DFT-PBE run on C14 Laves phase NbFe2 in P63/mmc, +2% biaxial strain in the (0001) plane (remark: doubtful) finished: ΔE vs. the undeformed cell = 10.11 meV atom⁻¹
DFT-PBEsol run on Mo₅B₆ (molybdenum boride) in Cmmm, #65, +3% biaxial (001) strain at constant perpendicular cell length finished: ΔE vs. the undeformed cell = 39.53 meV atom⁻¹, mean in-plane stress σ∥ (positive = tensile) = 20.17 GPa
DFT-PBE run on CdHgSTe in Pmm2, #25, -1% biaxial strain parallel to (001) finished: ΔE vs. the undeformed cell = 0.893 meV atom⁻¹, mean in-plane stress σ∥ (positive = tensile) = -0.416 GPa
rev-vdW-DF2 run on SnPt2S3Se3 in P3m1, +1.5% uniaxial strain along [11-20] finished: ΔE vs. the undeformed cell = 1.827 meV atom⁻¹, uniaxial stress (+ tensile, − compressive) = 1.878 GPa
DFT-PBE run on K₂TaNbO₆ (potassium tantalum niobium oxide) in P4mm, #99, -0.8% biaxial strain parallel to (001) finished: ΔE vs. the undeformed cell = 1.912 meV atom⁻¹, mean in-plane stress σ∥ (positive = tensile) = -2.755 GPa
PET-MAD-S 1.6 (machine-learned potential) run on GaAlN2 in P3m1, +3% biaxial strain in the (0001) plane, other dimensions held finished: ΔE vs. the undeformed cell = 29.02 meV atom⁻¹, mean in-plane stress σ∥ (positive = tensile) = 13.35 GPa
PBEsol+D3(BJ) run on CaZn₂P₂ (calcium zinc phosphide) in P3̄m1, #164, uniaxial strain ε = -2% along [0001] finished: ΔE vs. the undeformed cell = 3.020 meV atom⁻¹, uniaxial stress (+ tensile, − compressive) = -2.535 GPa
SevenNet-l3i5 (machine-learned potential) run on CoAu₂CuSn₄ intermetallic in P2/m, #10, +1.5% uniaxial deformation along [001], cell otherwise fixed finished: ΔE vs. the undeformed cell = 1.463 meV atom⁻¹, uniaxial stress (+ tensile, − compressive) = 1.495 GPa
DFT (LDA) run on Si₃C₅, 2D sheet, biaxially strained in plane by -0.8% finished: ΔE vs. the undeformed cell = 2.398 meV atom⁻¹, avg. in-plane σ2D (tension > 0) = -2.561 N/m
MACE-MPA-0 (machine-learned potential) run on ordered Hf₀.₂Zr₀.₈N in I4/m, #87, +3.6% biaxial (100) strain at constant perpendicular cell length finished: ΔE vs. the undeformed cell = 51.99 meV atom⁻¹, mean in-plane stress σ∥ (positive = tensile) = 17.14 GPa
DFT-r2SCAN run on ordered SnS₁.₅Se₀.₅, 2D sheet, uniaxial strain of +3% parallel to the shortest primitive vector finished: ΔE vs. the undeformed cell = 7.192 meV atom⁻¹, 2D uniaxial stress σ (positive in tension) = 1.896 N/m
Stillinger-Weber (force field) run on ordered Cd₀.₁₂₅Zn₀.₈₇₅S in P3m1, #156, applied [0001]–[11̄00] shear of +1.8% finished: ΔE vs. the undeformed cell = 0.483 meV atom⁻¹, shear stress τ = 0.423 GPa
MACE-MPA-0 (machine-learned potential) run on Y₂Sc₃Al₂InN₈ in Pmm2, #25, applied [100]–[010] shear of +1.8% finished: ΔE vs. the undeformed cell = 1.607 meV atom⁻¹, shear stress τ = 2.419 GPa
PBEsol+U run on AgCuSe (silver copper selenide) in Cmcm, #63, applied [001]–[100] shear of +1.8% finished: ΔE vs. the undeformed cell = 0.233 meV atom⁻¹, shear stress τ = 0.218 GPa
PET-OMAD-S (machine-learned potential) run on β′-AgZn in Pm3̄m, #221, +1% uniaxial deformation along [111], cell otherwise fixed finished: ΔE vs. the undeformed cell = 0.853 meV atom⁻¹, uniaxial stress (+ tensile, − compressive) = 1.779 GPa
MACE-MPA-0 (machine-learned potential) run on Ti₂Ni₂GeSi₃ in Pm, #6, +2% uniaxial deformation along [100], cell otherwise fixed finished: ΔE vs. the undeformed cell = 3.404 meV atom⁻¹, uniaxial stress (+ tensile, − compressive) = 3.830 GPa
r2SCAN+rVV10 run on NaMgAs in P4/nmm, -2.25% biaxial strain in the (001) plane finished: ΔE vs. the undeformed cell = 4.281 meV atom⁻¹, mean in-plane stress σ∥ (positive = tensile) = -1.872 GPa
PET-OMAD-S (machine-learned potential) run on TaNbAsP in Imm2, #44, +2.4% biaxial (001) strain at constant perpendicular cell length finished: ΔE vs. the undeformed cell = 24.07 meV atom⁻¹, mean in-plane stress σ∥ (positive = tensile) = 9.425 GPa
PET-OMat-S (machine-learned potential) run on cubic perovskite strontium cobaltate in Pm3̄m, #221, -1% biaxial strain parallel to (001) finished: ΔE vs. the undeformed cell = 0.959 meV atom⁻¹, mean in-plane stress σ∥ (positive = tensile) = -1.329 GPa
DFT-PBE run on W3Mo2 in Fmmm, -1% biaxial strain in the (001) plane (remark: doubtful) finished: ΔE vs. the undeformed cell = 5.176 meV atom⁻¹
CHGNet 0.3.0 (machine-learned potential) run on FeNbO₄ (ferric niobate) in Cmmm, #65, -1% biaxial strain parallel to (001) (remark: not the ground state) finished: ΔE vs. the undeformed cell = 1.986 meV atom⁻¹, mean in-plane stress σ∥ (positive = tensile) = -2.792 GPa
DFT-PBEsol run on BaPbSn2O6 in P4/mmm, +1.2% shear strain between [100] and [001] finished: ΔE vs. the undeformed cell = 0.527 meV atom⁻¹, shear stress τ = 1.020 GPa
PET-MAD-S 1.6 (machine-learned potential) run on Y₂PCl₃ in P4/mmm, #123, +3% uniaxial deformation along [110], cell otherwise fixed finished: ΔE vs. the undeformed cell = 7.971 meV atom⁻¹, uniaxial stress (+ tensile, − compressive) = 3.087 GPa
DFT-PBEsol run on Sn₃SiGe₂ in Imm2, #44, -2% biaxial strain parallel to (001) finished: ΔE vs. the undeformed cell = 6.766 meV atom⁻¹, mean in-plane stress σ∥ (positive = tensile) = -1.880 GPa
PET-OMat-S (machine-learned potential) run on rock-salt lead monoselenide in Fm3̄m, #225, -0.8% biaxial strain parallel to (001) finished: ΔE vs. the undeformed cell = 1.408 meV atom⁻¹, mean in-plane stress σ∥ (positive = tensile) = -0.960 GPa
MACE-MPA-0 (machine-learned potential) run on InCu₇O₄ (indium copper oxide) in P2/m, #10, -1.5% biaxial strain parallel to (100) finished: ΔE vs. the undeformed cell = 0.947 meV atom⁻¹, mean in-plane stress σ∥ (positive = tensile) = -0.687 GPa
PET-OMAD-S (machine-learned potential) run on HfFeSe (hafnium iron selenide) in F4̄3m, #216, uniaxial strain ε = +1.2% along [111] finished: ΔE vs. the undeformed cell = 0.970 meV atom⁻¹, uniaxial stress (+ tensile, − compressive) = 1.584 GPa
DFT-PBEsol run on Ba₂CeZrO₆ (barium cerium zirconium oxide) in P4/mmm, #123, uniaxial strain ε = +1.2% along [110] finished: ΔE vs. the undeformed cell = 1.434 meV atom⁻¹, uniaxial stress (+ tensile, − compressive) = 2.559 GPa
PET-OMat-S+D3(BJ) (machine-learned potential) run on gamma-GaSe in R3m, -1.5% biaxial strain in the (0001) plane finished: ΔE vs. the undeformed cell = 4.071 meV atom⁻¹, mean in-plane stress σ∥ (positive = tensile) = -1.814 GPa
PET-OMAD-S (machine-learned potential) run on Hf₅Al₂C₃ (hafnium aluminum carbide) in R3̄m, #166, +1.5% biaxial strain parallel to (0001) finished: ΔE vs. the undeformed cell = 6.562 meV atom⁻¹, mean in-plane stress σ∥ (positive = tensile) = 4.507 GPa
PET-OMat-S (machine-learned potential) run on NiCo₂Se₄ (nickel cobalt selenide) in Fd3̄m, #227, -3% biaxial (001) strain at constant perpendicular cell length finished: ΔE vs. the undeformed cell = 24.58 meV atom⁻¹, mean in-plane stress σ∥ (positive = tensile) = -8.145 GPa
DFT-PBE run on ordered InP₀.₂Sb₀.₈ in R3m, #160, uniaxial strain ε = -2.25% along [0001] finished: ΔE vs. the undeformed cell = 3.714 meV atom⁻¹, uniaxial stress (+ tensile, − compressive) = -1.501 GPa